{"compound": "RbAg₃S₂", "space_group": "C2/m", "system": "P dopant on a S site (site 2 of 2), 1 in 12", "method": "PBEsol+D3", "calculated widest gap near the Fermi level [eV]": 0.201, "calculated gap between filled and empty levels [eV]": 0.000}